Calculated properties

GaInSe<sub>3</sub> (#194) | PET-OMAD-S (machine-learned potential) (remark: without LO-TO splitting) | top zone-centre optical mode 260 cm⁻¹
HfIn (Pm-3m) | PBE (remark: without LO-TO splitting) | top zone-centre optical mode 140 cm⁻¹